Simulation summary

| compound | theory | energy relative to the initial configuration [eV] |
|---|---|---|
| BN: monolayer hexagonal BN with 2 C and 1 Si added, and 1 B and 1 N removed, structure 682ea1 | PBEsol | -0.94 |